{"compound": "CuNi2S4", "space_group": "Fd-3m", "system": "(310) surface", "method": "r2SCAN meta-GGA", "surface energy [J/m²]": 0.72}
{"compound": "Li7CuCo8C32O32(110) surface", "space_group": "#215", "system": "NM calculation", "method": "r2SCAN meta-GGA", "surface energy [J/m²]": 0.17}
{"compound": "Al3BO6", "space_group": "Pnma", "system": "(121) surface", "method": "r2SCAN meta-GGA", "surface energy [J/m²]": 1.77}
{"compound": "Sr3Al2F12(110) surface", "space_group": "#230", "method": "r2SCAN meta-GGA", "surface energy [J/m²]": 0.53}
{"compound": "Zn2Ti3O8", "space_group": "P4332", "system": "(100) surface", "method": "r2SCAN meta-GGA", "surface energy [J/m²]": 1.03}
{"compound": "TlLu7Ge4O20(110) surface", "space_group": "#7", "method": "r2SCAN meta-GGA", "surface energy [J/m²]": 1.11}
{"compound": "Na2MgO2(101) surface", "space_group": "#71", "method": "r2SCAN meta-GGA", "surface energy [J/m²]": 0.47}
{"compound": "Pd3Pb3Bi4", "space_group": "P4/m", "system": "(110) surface", "method": "r2SCAN meta-GGA", "surface energy [J/m²]": 0.49}
{"compound": "ZrWMn(100) surface", "space_group": "#74", "method": "r2SCAN meta-GGA", "surface energy [J/m²]": 2.65}
{"compound": "Bi4InSe7(0001) surface", "space_group": "#164", "method": "rev-vdW-DF2", "surface energy [J/m²]": 0.16}
{"compound": "Mg2Ni2Ta2O9(10-12) surface", "space_group": "#165", "method": "r2SCAN meta-GGA", "surface energy [J/m²]": 1.22}
{"compound": "Hf5Pt2In4", "space_group": "Pnma", "system": "(110) surface", "method": "r2SCAN meta-GGA", "surface energy [J/m²]": 1.72}
{"compound": "ZrW4Zn", "space_group": "P4/nmm", "system": "(001) surface", "method": "r2SCAN meta-GGA", "surface energy [J/m²]": 1.21}
{"compound": "Nd2CuGa3(10-11) surface", "space_group": "#191", "method": "r2SCAN meta-GGA", "surface energy [J/m²]": 1.18}
{"compound": "GeS2(100) surface", "space_group": "#122", "method": "r2SCAN meta-GGA", "surface energy [J/m²]": 0.09}
{"compound": "Ba2BiRuO6", "space_group": "P63/mmc", "system": "(11-20) surface", "method": "r2SCAN meta-GGA", "remark": "perhaps lowered by a distortion", "surface energy [J/m²]": 0.62}
{"compound": "CuZnScO3(10-11) surface", "space_group": "#160", "method": "r2SCAN meta-GGA", "remark": "may be polar", "surface energy [J/m²]": 1.22}
{"compound": "KSrSiTe3(11-1) surface", "space_group": "#12", "method": "r2SCAN meta-GGA", "surface energy [J/m²]": 0.34}
{"compound": "HfTa2N(111) surface", "space_group": "#129", "method": "r2SCAN meta-GGA", "surface energy [J/m²]": 2.44}
{"compound": "LaBi11AuTa3O28", "space_group": "P1", "system": "(01-1) surface", "method": "r2SCAN meta-GGA", "surface energy [J/m²]": 0.64}
{"compound": "CuAl3PN5(511) surface", "space_group": "#20", "method": "r2SCAN+rVV10", "remark": "may be polar", "surface energy [J/m²]": 2.84}
{"compound": "Heusler Ni2MnSn(111) surface", "method": "r2SCAN meta-GGA", "surface energy [J/m²]": 1.67}
{"compound": "La5Zn3P3O5Br2", "space_group": "P4/nmm", "system": "(001) surface", "method": "r2SCAN meta-GGA", "surface energy [J/m²]": 0.06}
{"compound": "Sr2Al2S5(102) surface", "space_group": "#92", "method": "r2SCAN meta-GGA", "surface energy [J/m²]": 0.62}